DFT results

With PBEsol, we obtain for Cs4Ca2Te3S (Cm) a hole effective mass (harmonic mean over directions) of 1.086 m₀, a max. Γ phonon freq. (computed cell) of 278.3 cm-1 and a ΔE_mix vs. Ibam Cs2CaTe2 and Ibam Cs2CaS2 of 3.630 meV/atom.
With r2SCAN, we obtain for NaFeO6Br (P312) a hole effective mass (harmonic mean over directions) of 1.446 m₀ and a maximum local spin moment of 1.739 Bohr magnetons.
Calculations on AlNbO4 (P2/c) with r2SCAN (remark: doubtful) yield a hole effective mass (harmonic mean over directions) of 2.019 m₀.
With LDA, we obtain for AuBO2 (C2/c) (remark: doubtful: it relaxed to a cell whose proportions differ from the given one's by over 8%) a hole effective mass (harmonic mean over directions) of 1.591 m₀.
Calculations on Cs2RbTlPd2S4 (Cm) with PBEsol (remark: doubtful) yield a hole effective mass (harmonic mean over directions) of 1.096 m₀.
Calculations on ZnAlSbTe (R3m) with r2SCAN yield a hole effective mass (harmonic mean over directions) of 0.216 m₀.
With SCAN+rVV10, we obtain for Rb4HClBr2 (P2/m) (remark: doubtful) a hole effective mass (harmonic mean over directions) of 4.646 m₀.
Calculations on K2SiCl6 (Fm-3m) with PBEsol (remark: doubtful) yield a hole effective mass (harmonic mean over directions) of 1.375 m₀.
With rVV10, we obtain for ZrPt2S6 (C2/m) a hole effective mass (harmonic mean over directions) of 1.270 m₀.
With PBEsol+U, we obtain for BaLa2TiO6 (R3) a hole effective mass (harmonic mean over directions) of 1.631 m₀.
With r2SCAN, we obtain for Sr2CaPbTe4 (P2/m) (remark: doubtful) a hole effective mass (harmonic mean over directions) of 0.925 m₀.
Calculations on Ba2SH2 (P-3m1) with PBEsol yield a hole effective mass (harmonic mean over directions) of 0.602 m₀, a modulus of rigidity (Hill average) of 20.18 GPa, a polycrystalline Young's modulus (Hill) of 51.22 GPa, an elastic stiffness c11 of 62.57 GPa and an elastic stiffness c12 of 21.71 GPa.
With r2SCAN, we obtain for Al3NPAs (Imm2) (remark: doubtful) a hole effective mass (harmonic mean over directions) of 0.371 m₀.
Calculations on In4GaAs4Sb (I-4m2) with HSE06 (remark: doubtful: the gap is so narrow that the bands may be inverted) yield a hole effective mass (harmonic mean over directions) of 0.045 m₀.
With HSE06, we obtain for Li2SiS3 (Cc) (remark: doubtful) a hole effective mass (harmonic mean over directions) of 2.101 m₀.
Calculations on BaSrAuP (F-43m) with LDA yield a hole effective mass (harmonic mean over directions) of 0.233 m₀.
With PBEsol, we obtain for Mg2Zn2STe3 (Pmm2) a hole effective mass (harmonic mean over directions) of 0.476 m₀, a modulus of rigidity (Hill average) of 17.58 GPa, a polycrystalline Young's modulus (Hill) of 46.84 GPa, a VRH Poisson's ratio of 0.332 and a longitudinal sound speed in the polycrystalline material of 3.978 km s⁻¹.
With r2SCAN, we obtain for GaIn2B2N5 (Cm) (remark: doubtful) a hole effective mass (harmonic mean over directions) of 0.378 m₀.
Calculations on CsRb2KH4 (Cmmm) with OFR2 yield a hole effective mass (harmonic mean over directions) of 0.927 m₀ and a ΔE_mix vs. Cmmm Rb3KH4 and Cmmm Cs3KH4 of 0.258 meV/atom.
Calculations on BaMgO2 (P4/nmm) with r2SCAN (remark: doubtful) yield a hole effective mass (harmonic mean over directions) of 1.456 m₀.
With r2SCAN, we obtain for Nb4N4SO3 (P1) a hole effective mass (harmonic mean over directions) of 1.019 m₀ and a ΔE_mix vs. P21/c NbNO and P21/c NbNS of 102.5 meV/atom.
Calculations on LiSrSb (P4/nmm) with LMBJ (remark: doubtful) yield a hole effective mass (harmonic mean over directions) of 0.348 m₀.
With PBEsol, we obtain for LiScPtSi (F-43m) a hole effective mass (harmonic mean over directions) of 0.368 m₀, a modulus of rigidity (Hill average) of 69.89 GPa, a polycrystalline Young's modulus (Hill) of 178.8 GPa, an elastic stiffness c11 of 191.5 GPa and an elastic stiffness c12 of 106.5 GPa.
Calculations on YAg2GaS4 (I-4) with r²SCAN+D3(BJ)-ATM yield a hole effective mass (harmonic mean over directions) of 1.980 m₀.
With r2SCAN, we obtain for SnSi3CGe3 (Pmm2) a hole effective mass (harmonic mean over directions) of 0.138 m₀.
Calculations on MgHgTe2 (Pmn21) with HISS (remark: doubtful) yield a hole effective mass (harmonic mean over directions) of 0.192 m₀.
With LDA, we obtain for lithium indium sulfide (P-4m2) a hole effective mass (harmonic mean over directions) of 0.523 m₀, a modulus of rigidity (Hill average) of 18.05 GPa, a polycrystalline Young's modulus (Hill) of 47.93 GPa, an elastic stiffness c11 of 91.49 GPa and an elastic stiffness c12 of 22.65 GPa.
With r2SCAN, we obtain for Ga2Al4P3As3 (Pmm2) a hole effective mass (harmonic mean over directions) of 0.290 m₀.
Calculations on SnSi5C6 (P3m1) with r²SCAN+D3(BJ) yield a hole effective mass (harmonic mean over directions) of 0.608 m₀.
Calculations on Zn5HgO6 (C2/m) with r²SCAN+D3(BJ)-ATM (remark: doubtful: the gap is so narrow that the bands may be inverted) yield a hole effective mass (harmonic mean over directions) of 0.995 m₀.
Calculations on Ca4SiGeO8 (F222) with HISS yield a hole effective mass (harmonic mean over directions) of 1.708 m₀, a modulus of rigidity (Hill average) of 49.63 GPa, a polycrystalline Young's modulus (Hill) of 128.9 GPa, a max. Γ phonon freq. (computed cell) of 939.7 cm-1, a VRH Poisson's ratio of 0.299 and a longitudinal sound speed in the polycrystalline material of 7.098 km s⁻¹.
With OFR2, we obtain for NaH3N3C3O3Cl (R3m) (remark: doubtful) a hole effective mass (harmonic mean over directions) of 7.280 m₀.